First-principles data

monoclinic ZrO2 in P21/c, Pt on Zr's site, charge -3, spin 1/2, about C1 symmetry, nucleus: Zr with 7 O at 2.08 to 2.31 Å and 1 Pt at 2.79 Å, 2.79 Å from the atom with the most spin by r2SCAN on HSE06 geometries (remark: not checked against measurements; this charge is never the stable one) -> ⁹¹Zr quadrupole coupling constant C_Q 17.3 MHz
ordered Hf0.5Zr0.5O2 in Pc, N–Si defect pair (N_O–Si_Hf), polar orthorhombic phase, Hf and Zr in alternate (001) planes, charge +2, spin 1/2, on the O site with 2 Hf and 2 Zr at a mean 2.19 Å, about C1 symmetry, nucleus: Zr with 6 O at 2.00 to 2.17 Å and 1 N at 2.39 Å, 2.39 Å from the atom with the most spin by HSE -> ⁹¹Zr quadrupole coupling constant C_Q 34.9 MHz, EFG asymmetry parameter η 0.80, net spin within the atom's Voronoi cell -0.005 electrons, site-projected net spin of s character (PAW sphere) -0.001 electrons, d-orbital spin population in the atom's PAW sphere -0.003 electrons